Simulation summary

C (space group Fd-3m), In on C's site, net spin 2 μB at charge +1 and 1 μB at charge 0 / HSE06 hybrid DFT (remark: from an extrapolated curve; such values missed their lab check) / E<sub>rel</sub> (q = +1, from the q = 0 geometry): 0.17 eV / S<sub>HR</sub> in charge state +1, from the geometry of charge state 0: 2.6
c-boron nitride, zinc on the boron site, total magnetic moment 2 μB for q = +1 and 1 μB for q = 0 / HISS (remark: such values missed their lab check) / E<sub>rel</sub> (q = +1, from the q = 0 geometry): 0.38 eV / S<sub>HR</sub> in charge state +1, from the geometry of charge state 0: 4.4 / effective phonon energy at charge +1, +1/0 configuration coordinate: 67 meV / E<sub>rel</sub> (q = 0, from the q = +1 geometry): 0.47 eV / S<sub>HR</sub> in charge state 0, from the geometry of charge state +1: 4.7 / effective phonon energy at charge 0, +1/0 configuration coordinate: 84 meV
wurtzite GaN (space group P63mc), Ca on Ga's site next to P on N's site, net spin 0 μB at charge +1 and 1 μB at charge 0, in a metastable form at charge +1 / DD-r2SCAN (remark: it has rearranged away from the named sites; from an extrapolated curve; such values missed their lab check) / E<sub>rel</sub> (q = +1, from the q = 0 geometry): 1.18 eV
InGaZnO<sub>4</sub> (space group P2/m), nearest-neighbor Sn<sub>In</sub>–W<sub>In</sub> pair, ordered cation sublattice, on the In site of 6 O neighbours (2.19 Å mean bond length) and the In site of 6 O neighbours (2.19 Å mean bond length), net spin 1 μB at +3, 2 μB at +2, in a metastable state at +3 / HSE06 hybrid DFT (remark: the pair isn't bound at some charges; such values missed their lab check) / E<sub>rel</sub> (q = +3, from the q = +2 geometry): 0.98 eV / S<sub>HR</sub> in charge state +3, from the geometry of charge state +2: 24 / effective phonon energy at charge +3, +3/+2 configuration coordinate: 36 meV / E<sub>rel</sub> (q = +2, from the q = +3 geometry): 0.96 eV / S<sub>HR</sub> in charge state +2, from the geometry of charge state +3: 24 / effective phonon energy at charge +2, +3/+2 configuration coordinate: 35 meV
diamond cubic Si (space group Fd-3m), nearest-neighbor Bi<sub>Si</sub>–Ni<sub>i</sub> pair, M<sub>tot</sub> = 0 μ_B at q = +1, M<sub>tot</sub> = 1 μ_B at q = 0 / r2SCAN meta-GGA (remark: the pair isn't bound at some charges; depends on the cell's size; such values missed their lab check) / E<sub>rel</sub> (q = +1, from the q = 0 geometry): 0.02 eV / S<sub>HR</sub> in charge state +1, from the geometry of charge state 0: 0.75 / effective phonon energy at charge +1, +1/0 configuration coordinate: 25 meV / E<sub>rel</sub> (q = 0, from the q = +1 geometry): 0.02 eV / S<sub>HR</sub> in charge state 0, from the geometry of charge state +1: 0.71 / effective phonon energy at charge 0, +1/0 configuration coordinate: 23 meV
β-Si3N4 (space group P63/m), O on N's site next to a vacancy of N, on the N site with 3 Si neighbours at a mean 1.73 Å and the N site with 3 Si neighbours at a mean 1.74 Å, net spin 1 μB at charge -1 and 0 μB at charge -2 / DD-r2SCAN (remark: such values missed their lab check) / E<sub>rel</sub> (q = -1, from the q = -2 geometry): 1.02 eV / S<sub>HR</sub> in charge state -1, from the geometry of charge state -2: 27 / effective phonon energy at charge -1, -1/-2 configuration coordinate: 33 meV / E<sub>rel</sub> (q = -2, from the q = -1 geometry): 0.87 eV / S<sub>HR</sub> in charge state -2, from the geometry of charge state -1: 20 / effective phonon energy at charge -2, -1/-2 configuration coordinate: 36 meV
HfZrO<sub>4</sub> (space group Pc), N<sub>i</sub> defect, M<sub>tot</sub> = 1 μ_B at q = 0, M<sub>tot</sub> = 0 μ_B at q = -1 / HISS (remark: such values missed their lab check) / E<sub>rel</sub> (q = 0, from the q = -1 geometry): 1.95 eV / E<sub>rel</sub> (q = -1, from the q = 0 geometry): 1.80 eV
diamond-cubic Ge, nearest-neighbor Bi<sub>Ge</sub>–S<sub>Ge</sub> pair, M<sub>tot</sub> = 1 μ_B at q = 0, M<sub>tot</sub> = 0 μ_B at q = -1 / HISS (remark: it has rearranged away from the named sites; one charge is never the lowest (negative U); such values missed their lab check) / E<sub>rel</sub> (q = 0, from the q = -1 geometry): 0.37 eV / S<sub>HR</sub> in charge state 0, from the geometry of charge state -1: 40 / effective phonon energy at charge 0, 0/-1 configuration coordinate: 9 meV / effective phonon energy at charge -1, 0/-1 configuration coordinate: 13 meV / PL band width W(0 K) for hole capture by the -1 state: 0.14 eV
α-quartz SiO<sub>2</sub> (space group P3<sub>2</sub>21), nearest-neighbor Al<sub>Si</sub>–H<sub>i</sub> pair, M<sub>tot</sub> = 0 μ_B at q = 0, M<sub>tot</sub> = 1 μ_B at q = -1 / r2SCAN meta-GGA (remark: one charge is never the lowest (negative U); such values missed their lab check) / E<sub>rel</sub> (q = 0, from the q = -1 geometry): 5.30 eV
sapphire (Al<sub>2</sub>O<sub>3</sub>), nearest-neighbor Ga<sub>Al</sub>–V<sub>O</sub> pair, total magnetization (μB): 0 for q = +2, 1 for q = +1, metastable minimum for q = +2 / HSE06 hybrid DFT (remark: one charge is never the lowest (negative U); such values missed their lab check) / E<sub>rel</sub> (q = +2, from the q = +1 geometry): 1.58 eV / S<sub>HR</sub> in charge state +2, from the geometry of charge state +1: 36 / effective phonon energy at charge +2, +2/+1 configuration coordinate: 36 meV / E<sub>rel</sub> (q = +1, from the q = +2 geometry): 1.58 eV / S<sub>HR</sub> in charge state +1, from the geometry of charge state +2: 37 / effective phonon energy at charge +1, +2/+1 configuration coordinate: 36 meV
4H-SiC (space group P63mc), S on C's site next to a vacancy of C, on the hexagonal site of C and the hexagonal site of C, net spin 1 μB at charge +1 and 0 μB at charge 0 / HISS (remark: such values missed their lab check) / E<sub>rel</sub> (q = +1, from the q = 0 geometry): 0.60 eV / S<sub>HR</sub> in charge state +1, from the geometry of charge state 0: 14 / effective phonon energy at charge +1, +1/0 configuration coordinate: 39 meV / E<sub>rel</sub> (q = 0, from the q = +1 geometry): 0.63 eV / S<sub>HR</sub> in charge state 0, from the geometry of charge state +1: 13 / effective phonon energy at charge 0, +1/0 configuration coordinate: 44 meV
monoclinic HfO2 (space group P21/c), C on O's site next to a vacancy of O, on the O site with 3 Hf neighbours at a mean 2.08 Å and the O site with 3 Hf neighbours at a mean 2.08 Å, net spin 1 μB at charge +3 and 0 μB at charge +2, in a metastable form at charge +2 / DD-r2SCAN (remark: it has rearranged away from the named sites; one charge is never the lowest (negative U); such values missed their lab check) / E<sub>rel</sub> (q = +3, from the q = +2 geometry): 1.33 eV / S<sub>HR</sub> in charge state +3, from the geometry of charge state +2: 44 / effective phonon energy at charge +3, +3/+2 configuration coordinate: 26 meV / E<sub>rel</sub> (q = +2, from the q = +3 geometry): 1.11 eV / S<sub>HR</sub> in charge state +2, from the geometry of charge state +3: 38 / effective phonon energy at charge +2, +3/+2 configuration coordinate: 24 meV
bixbyite In<sub>2</sub>O<sub>3</sub>, Te<sub>O</sub> defect, M<sub>tot</sub> = 1 μ_B at q = +5, M<sub>tot</sub> = 0 μ_B at q = +4 / DD-r2SCAN (remark: one charge is never the lowest (negative U); it has rearranged away from the named sites; an unsure charge correction; such values missed their lab check) / E<sub>rel</sub> (q = +5, from the q = +4 geometry): 0.91 eV / S<sub>HR</sub> in charge state +5, from the geometry of charge state +4: 29 / effective phonon energy at charge +5, +5/+4 configuration coordinate: 27 meV / E<sub>rel</sub> (q = +4, from the q = +5 geometry): 1.01 eV / S<sub>HR</sub> in charge state +4, from the geometry of charge state +5: 31 / effective phonon energy at charge +4, +5/+4 configuration coordinate: 29 meV
rutile (TiO<sub>2</sub>), Mg<sub>Ti</sub> defect, M<sub>tot</sub> = 1 μ_B at q = -1, M<sub>tot</sub> = 0 μ_B at q = -2 / HISS (remark: one charge is never the lowest (negative U); depends on the cell's size; from an extrapolated curve; such values missed their lab check) / E<sub>rel</sub> (q = -1, from the q = -2 geometry): 1.63 eV / S<sub>HR</sub> in charge state -1, from the geometry of charge state -2: 40
β-Ga<sub>2</sub>O<sub>3</sub>, nearest-neighbor H<sub>i</sub>–O<sub>i</sub> pair, M<sub>tot</sub> = 0 μ_B at q = +1, M<sub>tot</sub> = 1 μ_B at q = 0 / HISS (remark: a lower electronic state was found; one charge is never the lowest (negative U); from an extrapolated curve; such values missed their lab check) / E<sub>rel</sub> (q = 0, from the q = +1 geometry): 5.96 eV